Computed values

an O vacancy with added N near the SiO<sub>2</sub>/GaN(1-100) interface (0.7 Å into the amorphous SiO2 from interface 1) was studied in HISS (remark: one site in one model; includes a wider rearrangement of the stack; the same calculation in HSE06 missed its lab check), where its Fermi level position above the GaN VBM where the stable charge state changes between 0 and -1 equals 2.13 eV.
Within harmonic transition-state theory on optB88-vdW//rev-vdW-DF2, the reaction Al(CH3)3* → Al(CH3)2* + CH3* on Mo(321) precovered with 7.2 CH3 per nm² (1.11 nm² cell) (remark: the same calculation in rev-vdW-DF2 missed its lab check on clean surfaces' barriers; the saddle has no imaginary mode on a rigid slab; the layer rearranges into a higher form than its reference, and a lower one may exist; the search may have missed a lower arrangement of the layer; may be too fast, as any rise to the separated fragments isn't counted) is found to have a log10(reaction probability per collision from the gas) at 300 °C, site blocking by the layer ignored of -10.1.
Within r2SCAN meta-GGA, Mn-substituted 3C-SiC (F-43m) at a doping level of 1.5×10²¹ atoms/cm³ (3.12% of C lattice positions) (periodic array of neutral dopants, at the undoped r2SCAN lattice, site symmetry m, no spin-orbit coupling) (remark: not checked against measurements; another form is close in energy, and other methods may prefer it; the valence band edge is ill-defined) is found to have a calculated mean energy of the second-lowest majority-spin impurity band in the gap above the valence band edge of 0.96 eV, a calculated bottom of the second majority-spin impurity band from the bottom of the gap, above the valence-band edge of 0.89 eV, a calculated top of the second-lowest majority-spin impurity band in the gap above the valence band edge of 1.04 eV, a filled fraction of the second-lowest in-gap impurity band (majority spin) of 100 %, an on-site Mn contribution to the second-lowest majority-channel impurity band in the forbidden gap of 73 % and a weight of the second-lowest majority-spin in-gap impurity band on the atoms neighboring Mn of 4 %.
The band of the umbrella of CH3 bonded to Si (2 modes per cell) at the reacting site after the step O-H* + SiMe3(NEt2) → O-SiMe2(NEt2)* + CH4 on alpha-cristobalite SiO<sub>2</sub> (101) surface carrying 4.9 × 10¹⁴ single silanols/cm² (1.6 nm² cell) was studied in r2SCAN+rVV10 (remark: such values missed their lab check in r2SCAN+rVV10; the product may have lower forms), where its lowest harmonic frequency in the band equals 1272 cm^-1 and its maximum harmonic wavenumber among the band's modes equals 1280 cm^-1.
Within r2SCAN meta-GGA, a copper atom occupying a titanium lattice site (Cu<sub>Ti</sub>) in rutile TiO<sub>2</sub> (net spin 2 μB at charge -1 and 1 μB at charge -2) (remark: depends on the cell's size) is found to have a mass-weighted lattice relaxation ΔQ between the -1 and -2 charge states of 1.34 amu^½ Å and a largest atom displacement on changing charge state, -1/-2 of 0.10 angstrom.
Within r2SCAN meta-GGA, the silicon-vacancy pair (Si<sub>Y</sub>–V<sub>O</sub>) in cubic Y<sub>2</sub>O<sub>3</sub> (charge +3, on the Y site with 6 O at 2.25 to 2.33 Å) (remark: such values missed their lab check) is found to have an initial-state O 1s BE shift vs. the perfect crystal (avg. of 2 atoms, 3.7 Å from defect center) of 0.79 eV, an initial-state ΔBE(O 1s) vs. defect-free crystal (single atom at r = 4.0 Å from defect center) of 1.09 eV, an initial-state ΔBE(O 1s) vs. defect-free crystal (single atom at r = 4.3 Å from defect center) of 0.76 eV and an initial-state ΔBE(O 1s) vs. defect-free crystal (single atom at r = 4.5 Å from defect center) of 0.86 eV.
Cr migration by the interstitial mechanism in Ti3SiC2 in P63/mmc was studied in r2SCAN meta-GGA, where its Bader charge of Cr in the lowest-energy configuration equals -0.25 e, its Cr magnetic moment in the lowest-energy configuration equals 0.92 Bohr magnetons, its ground-state relaxation volume equals 10.8 Å3, its d<sub>min</sub>(Cr-Si) in the lowest-energy configuration equals 2.24 angstrom and its d<sub>min</sub>(Cr-Ti) in the lowest-energy configuration equals 2.52 angstrom.
Within r2SCAN meta-GGA, N_O near the SiO<sub>2</sub>/Al<sub>0.25</sub>Ga<sub>0.75</sub>N polar-face interfaces (1.2 Å into the amorphous SiO2 from interface 2, the N face, (000-1), of Al0.25Ga0.75N against SiO2, at a site bonded to 2 Si) (remark: one site in one model; includes a wider rearrangement of the stack; not converged with the cell's size; the same calculation in HSE06 missed its lab check) is found to have an effective correlation energy U_eff at charge state +1 of 1.95 eV and an effective correlation energy U_eff at charge state 0 of -0.68 eV.